First-principles data

| Compound | Space group | Theory | off-diagonal share of the lattice thermal conductivity at room temperature from r2SCAN Boltzmann transport [%] | Mean relative phonon linewidth at room temperature (r2SCAN) [%] |
|---|---|---|---|---|
| Sc4TeS5 | C2/m | Boltzmann equation in r²SCAN | 4.69 | 1.8 |